Simulation summary

BaNiZn3 in Cmcm by r²SCAN -> electronic density of states at the Fermi level N(E<sub>F</sub>) 0.39 per eV per atom
orthorhombic CsS<sub>4</sub>Ta<sub>2</sub> in Pnnm, orthorhombic by r2SCAN+rVV10 -> electronic density of states at the Fermi level N(E<sub>F</sub>) 0.33 per eV per atom
trigonal AlFe<sub>8</sub>Zr<sub>3</sub> in P3m1, trigonal by r²SCAN -> electronic density of states at the Fermi level N(E<sub>F</sub>) 0.47 per eV per atom
Sr4Zn2GaSi5 in P-6m2 by r²SCAN -> electronic density of states at the Fermi level N(E<sub>F</sub>) 0.33 per eV per atom
hexagonal AgAl<sub>3</sub>Ca<sub>3</sub>Ge<sub>2</sub> in P-62m, hexagonal by r²SCAN -> electronic density of states at the Fermi level N(E<sub>F</sub>) 0.16 per eV per atom
rhombohedral AsCa<sub>2</sub>Rh<sub>3</sub> in R-3m, rhombohedral by r²SCAN -> electronic density of states at the Fermi level N(E<sub>F</sub>) 0.48 per eV per atom
cubic InPtScZn in F-43m, cubic by r²SCAN -> electronic density of states at the Fermi level N(E<sub>F</sub>) 0.42 per eV per atom
hexagonal CHfSbTi in P6<sub>3</sub>mc, hexagonal by r²SCAN -> electronic density of states at the Fermi level N(E<sub>F</sub>) 0.55 per eV per atom
monoclinic TiW<sub>4</sub> in C2/m, monoclinic by r²SCAN -> electronic density of states at the Fermi level N(E<sub>F</sub>) 0.55 per eV per atom
monoclinic Ag<sub>2</sub>Ba<sub>4</sub>Mg<sub>3</sub> in C2/m, monoclinic by r²SCAN -> electronic density of states at the Fermi level N(E<sub>F</sub>) 0.76 per eV per atom
Ca5Ag4Sn in P4/mmm by r²SCAN -> electronic density of states at the Fermi level N(E<sub>F</sub>) 0.64 per eV per atom
hexagonal Mo<sub>9</sub>Se<sub>11</sub> in P6<sub>3</sub>/m, hexagonal by r²SCAN -> electronic density of states at the Fermi level N(E<sub>F</sub>) 0.45 per eV per atom